BaNi<sub>4</sub>O<sub>8</sub> (R-3m, rhombohedral)
functional: DFT-PBEsol
magnetic moment: 0.15 μB per atom